bare, unpassivated NiSi(010) (space group No. 62, Pnma setting, b shortest), surface Ni atom (bonded to 5 Si, and to Zr of the adsorbate; 1.3 Å below the adsorbate-free surface's top heavy atom) beside intact adsorbed ZrCl4, adsorbate coverage of 0.89 per nm² by r²SCAN ΔSCF on r²SCAN+rVV10 geometries (remark: its lab check passed, but had no case like this; the thin slab distorts; the surface is metastable, as it has a lower form; its calibration, in a metal, may not carry over; a bond of the surface opens) -> Fermi-referenced Ni 2p3/2 XPS binding energy calibrated to a single measured peak 853.27 eV
bare NiAl(110), surface Ni atom (bonded to 6 Al and 4 Ni, and to C of the adsorbate; level with the adsorbate-free surface's top heavy atom) beside reacted Mo(CO)6 (split into C5MoO5 (on Al and Ni) and CO (on Ni)), coverage 1.08 per nm² by PBEsol ΔSCF on r²SCAN+rVV10 geometries (remark: its lab check passed, but had no case like this; other products may be lower) -> Fermi-referenced Ni 2p3/2 XPS binding energy calibrated to a single measured peak 853.68 eV, ΔBE(Ni 2p3/2) vs. the substrate peak 0.81 eV